When tetragonal BaPd₂SbAs (#139) is calculated with DFT-r2SCAN, the maximum phonon frequency ω_max at the Gamma point (no NAC) is 186 cm^-1, the minimum optical vibrational frequency is 56 cm^-1 and the frequency of Ba vibrating in phase with its periodic images is 92.7 cm^-1.